DFT results

crystal  space group  case  theory  result
Ir5Al3 intermetallic  Cmmm  -  PET-OMat-S (machine-learned potential)  formation energy -0.60 eV per atom
RuNi2Cu intermetallic  P-6m2  -1.5% uniaxial strain along [1-100]  MACE-MPA-0 (machine-learned potential)  volume 12.0 Å³ per atom
Ti2Mo2C3 (titanium molybdenum carbide)  I4/mmm  -  r²SCAN  volume 11.5 Å³ per atom
Hg3CdSe2Te2  R3m  on the lattice of Hg3ZnSe2Te2  GGA-PBEsol  lowest optical phonon at the zone centre (negative if imaginary) 13.53 cm⁻¹